DFT results

We ran HSE06 on the hexagonal SrHOI (112̄0) surface [P6₃mc] (film thickness 6.3 Å) and found that its ionization energy is 6.51 eV.